Calculated properties

Calculations on SbBiSe2Te (R3m, no. 160) with PBE+D3(BJ) yield an average volume per atom of 28.8 Å³ per atom. With CHGNet 0.3.0 (machine-learned potential), we obtain for CuInGeS4 (I-4, no. 82) (under biaxial strain of -1.2% in the (001) plane) an average volume per atom of 22.8 Å³ per atom.